Q: What does r2SCAN on PBEsol geometries give for randomly distributed Li_Al substitutional defects in Al3Li [Pm-3m] (c = 5.8/100 per lattice site, or 8% relative to Al sites only)?
A: The approximate Li share of the projected DOS at the Fermi level is 16 % and the approximate Al share of the projected DOS at the Fermi level is 84 %.

Q: What does DFT (LDA) give for a 4-layer stack of InSe in AbbA BccB CaaC AbbA stacking (sites labeled bottom to top, uppercase for anions and lowercase for cations) (remark: not checked against measurements)?
A: The interlayer spacing between layers 1 and 2 from the bottom (nearest atomic planes) is 2.866 angstrom, the interlayer spacing between layers 2 and 3 from the bottom (nearest atomic planes) is 2.867 angstrom and the interlayer spacing between layers 3 and 4 from the bottom (nearest atomic planes) is 2.867 angstrom.

Q: What does scalar-relativistic r2SCAN give for the Sc–Lu pair (neutral atoms, isolated) (lowest electronic state found, interaction energy divided by the bare nuclear Coulomb repulsion) (remark: not checked against measurements)?
A: The V(r)/[Z₁Z₂e²/(4πε₀r)] at a separation of 0.3 Å is 0.118, the V(r)/[Z₁Z₂e²/(4πε₀r)] at a separation of 0.35 Å is 0.0919, the V(r)/[Z₁Z₂e²/(4πε₀r)] at a separation of 0.4 Å is 0.0719, the V(r)/[Z₁Z₂e²/(4πε₀r)] at a separation of 0.45 Å is 0.0562, the V(r)/[Z₁Z₂e²/(4πε₀r)] at a separation of 0.5 Å is 0.0444 and the V(r)/[Z₁Z₂e²/(4πε₀r)] at a separation of 0.6 Å is 0.0290.

Task: estimate the PBEsol ΔSCF on r2SCAN geometries result for a Sn-vacancy complex in cubic diamond (carbon) (charge -2, atom: C with 3 C at 1.51 Å and 1 Sn at 2.09 Å, 2.1 Å from the defect) (remark: such values missed their lab check).
Answer: change in carbon 1s binding energy from its perfect-crystal value -3.66 eV

Q: What does r2SCAN + defect scattering theory give for CuAl [C2/m] (cell with β = 125°) (remark: not checked against measurements)?
A: The residual resistivity per at.% of excess Cu, dilute limit, Cu antisites on the 2d Al site is 2.88 μΩ-cm.

Task: estimate the hybrid DFT (HSE06) result for a Si dangling bond (backed by three Si, a centre of the Pb family) near the interface of nitrided SiO2 on Si(110) (1.0 Å into the Si from interface 2) (remark: one site in one model; this method missed its lab check).
Answer: a_iso (29Si, atom with the most spin, q = 0) -252.5 MHz

Task: estimate the PBE0-D3(BJ)//ωB97X-D3(BJ) result for the dissociative (e,2e) ionization of gas-phase CoF2(OH) to OH⁺ and neutral CoF2 (remark: not checked against measurements).
Answer: thermodynamic energy threshold E_thr at 0 K 15.07 eV

Task: estimate the DFT (PBEsol) result for charge-compensated Er-doped tetragonal ZrO2 (P42/nmc) with Er on 6.25% of cation sites and vacancies on 1.56% of O sites (coherent with the (111) plane of the polar phase at 0% biaxial strain, in its own most stable orientation, one SQS supercell (Zr30Er2O63)) (remark: not checked against measurements).
Answer: average high-frequency dielectric constant ε∞ 5.50

Q: What does LAK + Boltzmann transport give for the fcc Rh(111) surface with an added Rh layer whose lattice sites are randomly filled to a coverage of 0.75 ML (averaged over 2 configurations, surface cell area 100 Å²) (remark: the same calculation in r2SCAN missed its lab check)?
A: The drift-momentum loss fraction 1 − p on electron scattering (specular = 0) is 0.902 and the one surface's contribution to (ρ − ρ0)d in a thick film is 4.67 μΩ cm nm.

Task: estimate the RPBE result for nickel [Fm-3m] (under (111)[11-2] shear, all other stress components relaxed) (remark: not checked against measurements).
Answer: engineering shear strain γm corresponding to the stress maximum 14 %

Task: estimate the HSE06-D3(BJ)//r2SCAN+rVV10 result for GeH4 adsorbed on dried amorphous SiO2, with strained, exposed Si and 1.4 free OH per nm² (1.45 nm² cell) (remark: not checked against measurements; one patch of a glass that a learned potential made; the slab has a lower form).
Answer: molecular E_ads, negative for exothermic adsorption -0.41 eV

Q: What does r2SCAN with a full core hole give for an O atom (neighbours Zn at 2.03 Å (which has 4 O), In at 2.09 Å (5 O), In at 2.19 Å (6 O), In at 2.27 Å (6 O)) in amorphous In-Zn-O with In:Zn = 1:1 (defect-free quenched configuration #1, spectral broadening 1 eV, measured ZnO peak used as the energy calibration standard) (remark: not checked against measurements; a learned potential made the glass)?
A: The peak absorption cross section at the oxygen K edge (1st peak out of 3) is 1.02 Mb, the oxygen K-edge photoabsorption cross section at peak 2 of 3 is 0.68 Mb and the σ_peak (O K-edge XAS, peak 3 of 3) is 0.79 Mb.

Task: estimate the HSE06 on r2SCAN geometries result for an O atom (bonded to 2 In and 1 Ga at 1.83 to 2.09 Å) in a-In–Ga–Zn–O with cation ratio In:Ga:Zn = 4:1:1 (defect-free quenched configuration #3) (remark: such values missed their lab check; a learned potential made the glass).
Answer: electric quadrupole coupling constant C_Q of the O-17 nucleus 5.49 MHz

Q: What does rev-vdW-DF2 give for an ordered monolayer of the amine C18H39N (R-NH2 → RNH2*, R = octadecyl) on clean Mo(110) single-crystal surface (4.09 molecules/nm², 2 per cell) (remark: this kind of calculation missed its lab check; such changes were mostly too negative)?
A: The change in work function after coating (Δφ) is -2.51 eV.

Q: What does r2SCAN ΔSCF give for a Zn atom (neighbours O at 1.93, 1.96, 2.05 and 2.18 Å; nearest metal Ga at 2.78 Å; 3.12 Å from the defect) at interstitial H (charge +1; as a hydroxyl; nearest metals In at 2.6 Å, In at 2.7 Å, Ga at 3.0 Å, Ga at 3.1 Å and Zn at 3.1 Å) in amorphous InGaZnO4 of low density (5.24 g/cm³) (remark: not checked against measurements; a learned potential made the glass; without the cell's charged background, about 0.2 eV higher per unit of positive charge)?
A: The Zn 2p binding energy relative to the average for zinc in the defect-free film is 0.63 eV.

Task: estimate the ωB97M-V//ωB97X-D3(BJ) result for dissociative ionization of gas-phase CHFI2 by electron impact to give CHFI⁺ + I + 2e⁻.
Answer: thermodynamic energy threshold E_thr at 0 K 10.10 eV

Q: What does r2SCAN ΔSCF give for a Zn atom (neighbours O at 2.01, 2.01 and 2.15 Å; H at 1.68 Å; nearest metal Ga at 3.06 Å; 1.68 Å from the defect) at interstitial H (charge -1; as H on metal; nearest metals Zn at 1.7 Å, Ga at 1.7 Å, Zn at 3.1 Å, Ga at 3.2 Å and Zn at 3.2 Å) in amorphous Ga-Zn oxide (Ga:Zn = 5:1) (remark: not checked against measurements; a learned potential made the glass; usually not the lowest form at this charge; includes a lasting rearrangement of the glass; without the cell's charged background, about 0.2 eV higher per unit of positive charge)?
A: The Zn 2p binding energy relative to the average for zinc in the defect-free film is 0.58 eV.

Q: What does r2SCAN ΔSCF on r2SCAN+rVV10 geometries give for a C atom (bonded to H, 2 C and Co; one of 5 alike) of intact adsorbed CoCp(CO)2 on bare TiSi2 (001) substrate (C54 phase) (0.64 nm⁻² coverage) (remark: not checked against measurements; the thin slab distorts; the surface is metastable, as it has a lower form; at best metastable, as a reacted form is lower; a bond of the surface opens)?
A: The core-level C 1s binding-energy shift (relative to C bonded to H, 2 C and Co in gaseous CoCp(CO)2, after adding the adsorbate-free surface's work function) is -2.36 eV, the initial-state part of the C 1s shift (relative to C bonded to H, 2 C and Co in gaseous CoCp(CO)2, after adding the adsorbate-free surface's work function) is -0.17 eV and the final-state (screening) part of the C 1s shift (relative to C bonded to H, 2 C and Co in gaseous CoCp(CO)2, after adding the adsorbate-free surface's work function) is -2.19 eV.

Q: What does ωB97M-V//ωB97X-D3(BJ) give for the gas-phase dissociation SnClI2⁻ → SnClI⁻ + I (remark: not checked against measurements)?
A: The dissociation energy at 0 K is 3.01 eV.

Q: What does hybrid DFT (HSE06) give for wurtzite Al0.83Sc0.17N with 8.33% In on the cation sublattice (no applied stress, one SQS realization with cell contents Al36Sc8In4N48, uniformly poled (one domain)) (remark: the same calculation in r2SCAN+rVV10 missed its lab check)?
A: The d33 piezoelectric coefficient is 9.9 pm/V, the d31 piezoelectric coefficient is -3.9 pm/V, the d15 piezoelectric coefficient is -3.0 pm/V and the effective piezoelectric coefficient d33,f of a clamped film along c is 6.52 pm/V.

Q: What does LAK on r2SCAN geometries give for an O atom (bonded to 2 Ga and 1 Zn; 2.97 Å from the defect) at an O vacancy (charge 0; the missing O was bonded to 3 Ga; nearest metals Ga at 1.4 Å, Ga at 1.7 Å, Ga at 1.9 Å, Zn at 3.5 Å and Zn at 3.5 Å) in a-In–Ga–Zn–O with cation ratio In:Ga:Zn = 1:3:2 (remark: such values missed their lab check; a learned potential made the glass)?
A: The electric quadrupole coupling constant C_Q of the O-17 nucleus is 4.65 MHz.

Q: What does DFT (r2SCAN) give for Ti at the Mo(110)/β-Si3N4(0001) coincidence interface (1.05 nm² of interface per solute atom, surface cell ratio 15:2, relative rotation 19.5°, residual Si3N4 strain 3.6% / 1.5%) (remark: not checked against measurements; an idealized interface, with no sites tried inside the Si3N4; includes a transfer of charge that parted faces wouldn't have)?
A: The free-surface segregation energy of a solute from a substitutional site in bulk Mo to the Si3N4 fracture surface (negative if bound) is -0.69 eV.

Task: estimate the optB88-vdW//rev-vdW-DF2 result for the surface reaction cyclo[C(CHCH2)CHCHCHCH]* → cyclo[C(CCH2)CHCHCHCH]* + H* on a δ-Ni2Si(100) surface terminated by Ni (axes chosen so that b < a < c) (remark: the same calculation in rev-vdW-DF2 missed its lab check).
Answer: transition-state energy relative to the adsorbed reactant 1.20 eV

Task: estimate the LDA on r2SCAN geometries result for the coherent twin boundary with (111) as the twin plane in gold [Fm-3m] (2% biaxial compressive strain in the plane) (remark: not checked against measurements).
Answer: fault energy per unit area -0.7 mJ/m²